β-Ga<sub>1.5</sub>Al<sub>0.5</sub>O<sub>3</sub>–β-AlGaO<sub>3</sub> heterointerface, pseudomorphic on β-AlGaO<sub>3</sub>(001); a dielectric-dependent hybrid with spin–orbit coupling (remark: this method failed a lab check: barrier for holes); valence-band edge of β-Ga1.5Al0.5O3 above that of β-AlGaO3 0.157 eV